Calculated properties

1. HCOOH adsorbed on hydroxylated bixbyite Y2O3(111), with 3.1 bridging OH per nm², coverage 0.52 per nm², intact: r2SCAN+rVV10 (remark: at best metastable, as a reacted form is lower in r2SCAN+rVV10) shortest bond from adsorbate O to surface Y 2.31 Å, shortest bond from adsorbate C to surface O 1.40 Å, shortest hydrogen bond (O-H···O, from the surface's H to the acceptor) 2.21 Å, largest change in C-O bond length on adsorption 0.249 Å, largest change in O-H bond length on adsorption -0.008 Å, largest change in C-H bond length on adsorption 0.006 Å